Simulation summary

clean copper (111) surface, H2 adsorbed, 0.88 nm² periodic slab model | r²SCAN+rVV10 | nearest-neighbour distance from the molecule's H to surface Cu 2.99 angstrom | total Bader charge of the adsorbed molecule -0.01 e
gaseous Ga(Me-amd), name: (N,N'-dimethylacetamidinato)gallium | CCSD(T)//ωB97X-D3(BJ) (remark: not checked against measurements) | first vertical ionization energy 7.70 eV | AIE 7.34 eV
adsorbate-free W(110), Mo atom (in ClMoO2; bonded to 2 O and Cl, and to 2 W of the surface) of reacted MoO2Cl2 (split into ClMoO2 (on W) and Cl (on W)), adsorption density 0.88 nm⁻² | r²SCAN ΔSCF on r²SCAN+rVV10 geometries (remark: not checked against measurements; other products may be lower; less sure for a transition metal in a compound) | Mo 3d5/2 core-level shift relative to Mo bonded to 2 O and 2 Cl in gas-phase MoO<sub>2</sub>Cl<sub>2</sub> after adding the work function of the adsorbate-free surface -6.14 eV | Mo 3d5/2 initial-state CLS (vs. Mo bonded to 2 O and 2 Cl in gas-phase MoO<sub>2</sub>Cl<sub>2</sub>, adsorbate-free surface work function added) -2.12 eV | final-state (screening) part of the Mo 3d5/2 shift (relative to Mo bonded to 2 O and 2 Cl in gaseous MoO2Cl2, after adding the adsorbate-free surface's work function) -4.02 eV
H-covered Si(110), reaction H* + H* → H2(g) (recombinative desorption) at two top atoms that surface each other across a trough (Si-H and Si-H), 1.25 nm² simulation cell | r²SCAN+rVV10 | zero-point vibrational energy correction to the barrier height -0.10 eV | zero-point vibrational energy (ZPVE) correction to the reaction energy for forming the separated products -0.16 eV
pristine TiN(100), reaction HfCp(OMe)3 → Hf(C5H5)(OMe)2* + OMe* (HfCp(OMe)3 = (cyclopentadienyl)trimethoxohafnium), 1.16 nm² surface unit cell, gas-phase pressure of 10 Pa | transition-state theory on rev-vdW-DF2//r²SCAN+rVV10 (remark: this method missed its lab check on sticking probabilities; crowded by its periodic images) | Arrhenius activation energy for reaction from the adsorbed state (250 °C) 1.32 eV | log10(k/s⁻¹) from the adsorbed state at 250 °C 0.6 | base-10 logarithm of the reverse rate coefficient in s⁻¹ at 250 °C 5.9 | lg(r<sub>f</sub> / s⁻¹) per site, reverse reaction excluded, T = 250 °C 0.6
(101) surface of α-cristobalite SiO<sub>2</sub> with a single-silanol density of 4.9 nm⁻², etch step (*O)3SiBr + HF(g) → (*O)3SiF + HBr(g) (HF replacing Br), lateral cell size: 1.63 nm² | RPBE//r²SCAN+rVV10 (remark: r2SCAN+rVV10 missed its lab check on barriers) | barrier height ΔE‡ above the adsorbed pre-reaction complex 1.58 eV | saddle-point energy relative to the separated-reactant asymptote 1.32 eV | reverse barrier height measured from the adsorbed product state 2.01 eV
wurtzite GaN alloyed with In at 33.3% of the cation sites, (0001)-oriented film at +3% biaxial strain, single Ga<sub>32</sub>In<sub>16</sub>N<sub>48</sub> special quasirandom structure | r²SCAN+rVV10 (remark: not checked against measurements) | lattice parameter a 3.394 angstrom | c-axis lattice parameter 5.250 angstrom
coincidence interface of Al3Sc(111) with Ru(0001), 3:13 coincidence cell, rotation angle 16.1°, Ru strained by 2.7% and 2.7% | RPBE (remark: not checked against measurements; an idealized interface) | work of separation on the Al<sub>3</sub>Sc side of the interface, with the Al<sub>3</sub>Sc interfacial layer left behind 2.12 J m⁻²
reaction ZrCl4* + Si* → ZrCl3* + SiCl* on Si-terminated ZrSi2(021) (axes c < a < b) | RPBE//rev-vdW-DF2 (remark: this method puts whole depositions too far uphill) | Δ<sub>r</sub>E for separately adsorbed species -0.59 eV
gas-phase ion-pair formation e⁻ + IrMe(CO)4 → IrMe(CO)3⁻ + CO⁺ + e⁻ | B2GP-PLYP-D3(BJ)//ωB97X-D3(BJ) (remark: not checked against measurements) | thermochemical threshold at 0 K 13.77 eV
one Co atom on free-standing pristine monolayer 1T-ZrS2, where it lands | r²SCAN+rVV10 (remark: the spin state depends on the k-mesh) | Co magnetic moment (Hirshfeld) 1.89 μ_B | total magnetization 3 μ_B
M-phase (P21/c) Hf<sub>0.5</sub>Zr<sub>0.5</sub>O<sub>2</sub> (010) film with 6 layers of metal ions and vacuum on both sides, hafnium planes alternating with zirconium planes, each surface carrying 2 NH in place of 2 O per 27 Å² cell | r²SCAN+rVV10 (remark: not checked against measurements) | average bond length of 4-fold coordinated surface N 2.17 angstrom | average net atomic charge (Bader) of surface nitrogen with 4 cation neighbors -1.71 e | ⟨M–NH<sub>2</sub>⟩ bond length for surface NH<sub>2</sub> shared by 2 metal centers 2.29 angstrom | mean QTAIM charge of surface NH<sub>2</sub> with 2 nearest-neighbour cations -0.65 e | average bond length of 2-fold coordinated surface O 2.00 angstrom | average net atomic charge (Bader) of surface oxygen with 2 cation neighbors -1.28 e